r²SCAN run on orthorhombic Ca3In11 in Immm finished: ε1 at 633 nm = -12, imaginary relative permittivity (2nk) at 633 nm = 31
r²SCAN run on orthorhombic SrRhAs2 in Imm2 finished: ε1 at 633 nm = 8.9, imaginary relative permittivity (2nk) at 633 nm = 12
r²SCAN run on CaAu2Ga2 in P4/nmm finished: ε1 at 633 nm = -14, imaginary relative permittivity (2nk) at 633 nm = 19
r²SCAN run on rhombohedral RhPd2Cu in R3m finished: ε1 at 633 nm = -14, imaginary relative permittivity (2nk) at 633 nm = 23
r²SCAN run on cubic Li2AuBi in F-43m finished: ε1 at 633 nm = 7.3, imaginary relative permittivity (2nk) at 633 nm = 12
r²SCAN run on orthorhombic CaLa2PdIn3Ge2 in Amm2 finished: ε1 at 633 nm = 2.7, imaginary relative permittivity (2nk) at 633 nm = 25
r²SCAN run on tetragonal Nb5MoMn4 in P4/mmm finished: ε1 at 633 nm = 4.3, imaginary relative permittivity (2nk) at 633 nm = 44
r²SCAN run on tetragonal Hf2NbRu5B2 in P4/mbm finished: ε1 at 633 nm = 24, imaginary relative permittivity (2nk) at 633 nm = 29
r²SCAN run on orthorhombic Hf3Rh4Ge2Si2 in Immm finished: ε1 at 633 nm = 7.2, imaginary relative permittivity (2nk) at 633 nm = 22
r²SCAN run on orthorhombic Hf2CuZn3 in Pmm2 finished: ε1 at 633 nm = -4.0, imaginary relative permittivity (2nk) at 633 nm = 17
r²SCAN run on monoclinic Sc6GeTe3Se2 in C2/m finished: ε1 at 633 nm = 4.7, imaginary relative permittivity (2nk) at 633 nm = 7.4
r²SCAN run on cubic WNi4Pd in F-43m finished: ε1 at 633 nm = -0.55, imaginary relative permittivity (2nk) at 633 nm = 37
r²SCAN run on tetragonal TaPd5Cu2 in I4/mmm finished: ε1 at 633 nm = -0.40, imaginary relative permittivity (2nk) at 633 nm = 33
r²SCAN run on cubic Nb6RhGa in Pm-3 finished: ε1 at 633 nm = -12, imaginary relative permittivity (2nk) at 633 nm = 33
r²SCAN run on hexagonal Ti2PdCuGa2 in P-6m2 finished: ε1 at 633 nm = -1.4, imaginary relative permittivity (2nk) at 633 nm = 22
r²SCAN run on orthorhombic Hf2AgC in Cmcm finished: ε1 at 633 nm = -2.0, imaginary relative permittivity (2nk) at 633 nm = 20
r²SCAN run on tetragonal ZnIn9Bi2 in P4/mmm finished: ε1 at 633 nm = -35, imaginary relative permittivity (2nk) at 633 nm = 22
r²SCAN run on BaAg10Ga2 in Fmmm finished: ε1 at 633 nm = -18, imaginary relative permittivity (2nk) at 633 nm = 12
r²SCAN run on trigonal PtCu2Zn3 in P-3m1 finished: ε1 at 633 nm = -15, imaginary relative permittivity (2nk) at 633 nm = 3.9
r²SCAN run on Ti2Ni-type Mg2Pd finished: ε1 at 633 nm = -12, imaginary relative permittivity (2nk) at 633 nm = 10
r²SCAN run on MnNi6Rh in P4/mmm finished: ε1 at 633 nm = -9.8, imaginary relative permittivity (2nk) at 633 nm = 26
r²SCAN run on Ti2Ni2Cu2GaAl in P-4m2 finished: ε1 at 633 nm = 6.2, imaginary relative permittivity (2nk) at 633 nm = 13
r²SCAN run on tetragonal TiCr2Mn3 in P4/mmm finished: ε1 at 633 nm = 3.0, imaginary relative permittivity (2nk) at 633 nm = 12
r²SCAN run on Ca5Pd4In in P4/mmm finished: ε1 at 633 nm = -10, imaginary relative permittivity (2nk) at 633 nm = 7.6
r²SCAN run on tetragonal Pd12GaSb3 in P4/mmm finished: ε1 at 633 nm = -4.2, imaginary relative permittivity (2nk) at 633 nm = 35
r²SCAN run on orthorhombic MgZn14Ga in Amm2 finished: ε1 at 633 nm = -39, imaginary relative permittivity (2nk) at 633 nm = 48
r²SCAN run on orthorhombic Pd5Cu2Al in Pbam finished: ε1 at 633 nm = -8.2, imaginary relative permittivity (2nk) at 633 nm = 17
r²SCAN run on trigonal Cr5S6 finished: ε1 at 633 nm = 5.7, imaginary relative permittivity (2nk) at 633 nm = 7.5
r²SCAN run on tetragonal BaAg2Zn4 in I4/mmm finished: ε1 at 633 nm = -3.8, imaginary relative permittivity (2nk) at 633 nm = 24
r²SCAN run on tetragonal CaTi2Rh2 in I4/mmm finished: ε1 at 633 nm = 2.2, imaginary relative permittivity (2nk) at 633 nm = 16
r²SCAN run on orthorhombic La2Pt9In in Cmmm finished: ε1 at 633 nm = -4.2, imaginary relative permittivity (2nk) at 633 nm = 26
r²SCAN run on rock-salt ScSe in Fm-3m finished: ε1 at 633 nm = -4.0, imaginary relative permittivity (2nk) at 633 nm = 2.6